First-principles data

When the (001) thallium triiodide surface (space group Pnma) (4.8 Å film) is calculated with HSE12, the computed minimum direct band gap is 3.125 eV.
We ran HSE on a (010) surface slab of GaIn₂Mg₃ (about 14 Å thick ({110} on the underlying tetragonal axes), with Al for the outermost Ga) and found that its workfunction is 3.90 eV.
We ran r²SCAN on the (110) PtSrO₃ surface (space group Cmcm) (12.2 Å film) and found that its average nearest-neighbour interatomic distance is 2.071 Å, its slab thickness d between the centres of the outermost atoms is 11.44 Å and its minimum interatomic distance is 1.877 Å.
We ran N12 on the point defect V_Sc⁰ (next to 12 Cu, 3 Pd and 1 Sc) in Cu₈PdSc₃ (space group P3m1) (36-atom cell, from the pure elements) (remark: doubtful: it includes the strain energy of another functional's geometry) and found that its formation energy E_f is 3.30 eV.
When the point defect Ag_Ir in IrNbTa₂ (space group P4₂/mmc) (1 in 8) is calculated with HSE, the substitution energy is 3.52 eV.
We ran AM05 on SnSi5N8 (space group F-43m) and found that its V/N is 9.1 Å³ per atom.
When the (112̄0) InScSe₂ surface (space group R3m) (9.6 Å film) is calculated with HSE, the computed energy gap is 1.42 eV.
When the (110) Ni₄CoFe₅ surface (space group P4/mmm) (5.2 Å film) is calculated with MEAM (force field), the specific surface energy is 2.11 J/m^2.
We ran PBEsol+DMFT on the (110) GaMoO₄ surface (space group I4₁md) (6.9 Å film) and found that its maximum dynamically screened moment of a d shell in the paramagnetic state is 1.217 μB and its largest instantaneous d-electron local moment is 1.860 μB.
When the point defect V_N⁰ (site 3 of 3) in Ti₇HfN₄ (space group Imm2) (36-atom cell, from the pure elements) is calculated with r2SCAN+SOC (remark: doubtful: it includes the strain energy of another functional's geometry), the formation energy E_f is 4.47 eV.
We ran LC-ωPBE on orthorhombic perovskite VScO₃ (remark: doubtful) and found that its computed maximum gap around the Fermi energy is 8.394 eV.
When the (100) surface of AgCuAl (space group I4mm) (4.7 Å film) is calculated with r²SCAN, the specific surface energy is 1.39 J/m^2.
When Zr2Pt2TeS2Se5 (space group Pm) is calculated with r2SCAN+rVV10, the crystallographic density Dx is 6.909 g cm⁻³, the average nearest-neighbour interatomic distance is 2.582 Å, the lattice constant a is 6.448 Å, the b is 3.719 Å, the c-axis lattice parameter is 11.62 Å and the interaxial angle β in the conventional cell is 90.02 °.
When the point defect Ru_Ni⁰ in Al₅Ni₄Ru (space group P4/m) (30-atom cell) is calculated with HSE, the density of states within about 0.4 eV of the Fermi energy is 0.317 states/eV per atom.
We ran PBEsol+DMFT on VTiTa₄O₁₂ (space group Cm) and found that its maximum dynamically screened moment of a d shell in the paramagnetic state is 2.850 μB and its largest instantaneous d-electron local moment is 2.969 μB.
When the point defect Ca_La (11-fold site) in Cu₂Ni₅La₅ (space group C2/m) (1 in 15) is calculated with r2SCAN+SOC (remark: doubtful: it includes the strain energy of another functional's geometry), the substitution energy is 0.53 eV.
We ran HSE on the (11-20) surface of LaZnAsN (space group R3m) (7.9 Å film) and found that its density of states within about 0.2 eV of the Fermi energy is 0.369 states/eV per atom.
When the (110) InAgCa₂ surface (space group Fm3̄m) (10.5 Å film) is calculated with HISS, the density of states within about 0.2 eV of the Fermi energy is 0.515 states/eV per atom.
When Sc6TeSe (space group Amm2) is calculated with r²SCAN, the density of states within about 0.4 eV of the Fermi energy is 0.987 states/eV per atom, the arithmetic mean of the Voigt and Reuss shear moduli is 40.33 GPa, the aggregate Young's modulus Y (VRH) is 101.8 GPa, the mixing energy relative to Sc₃Se and Sc₃Te in the Cmcm structure is 7.037 meV per atom, the Poisson's ratio νH in the Hill approximation is 0.262 and the speed of sound (longitudinal, polycrystalline) is 5.330 km s⁻¹.
When SnCd₂Ag₂Au₄ (space group C2/m) is calculated with GGA-PBEsol, the V/N is 18.6 Å³ per atom.
We ran vdW-DF3-opt2 on the point defect I_S (next to 2 Mo and 1 V) in a sheet of VMoS₄ (1 in 24) (remark: doubtful) and found that its workfunction is 5.81 eV.
When the (010) SnNiAuIn surface (space group C2/m) (10.3 Å film) is calculated with HSEsol, the computed energy gap is 0.00 eV.
When the (101̄0) TiTl₂LiCl₆ surface (space group P3̄m1) (5.9 Å film) is calculated with r²SCAN, the IP is 4.70 eV.
We ran r²SCAN on Fe₂CdCaGe₄O₁₂ (space group C2) and found that its average distance between Ca and its 8 nearest neighbours is 2.505 Å and its average distance between Cd and its 8 nearest neighbours is 2.523 Å.